2H-MoS2 (space group P63/mmc), vacancy of Mo next to interstitial H, 2H polytype, at the measured lattice, charge -3, Cs symmetry, local vibrational mode: the 3rd highest of 3, a bend or wag of H across its bond to S; RPBE (remark: the structure may be metastable in r2SCAN); harm. freq.: 637 cm^-1
hydroxylated monoclinic HfO2(-111), with 2.3 terminal OH and 2.3 bridging OH per nm², band of the Hf-O stretch of O bonded to three Hf and Mo (mixed with the Hf-O stretch of O bonded to Hf and Mo; Mo-O stretch of O bonded to three Hf and Mo; one mode per cell) at the reacting site before the step O-H* + O-MoO2Cl* → (O)2MoO2* + HCl (earlier: MoO2Cl2 binds at O-H and loses Cl as HCl), 1.3 nm² cell; GGA-PBEsol (remark: such values missed their lab check in r2SCAN+rVV10; other bonds also changed, which the equation doesn't show; less sure, as it couples to atoms that were held); harm. freq.: 525 cm^-1
bare beta-Si3N4 (0001), band of the antisymmetric deformation of CH3 bonded to Si (mixed with the umbrella of CH3 bonded to N; 5 modes per cell) at the reacting site after the step SiMe3(NMe2) → SiMe3* + NMe2*, 1.5 nm² surface cell; GGA-PBEsol (remark: such values missed their lab check in r2SCAN+rVV10; the product may have lower forms); intensity-weighted harmonic frequency ΣI_iω_i/ΣI_i: 1336 cm^-1
rhombohedral LaAlO3, Si-Mg pair (SiAl–MgAl), charge 0, C1 symmetry, local vibrational mode: the only one, mostly of atoms other than the defect's Si; HSE06 at r2SCAN's lattice (remark: its lab check passed, but had no case like this; may lie within the host's longitudinal optical band); harm. freq.: 782 cm^-1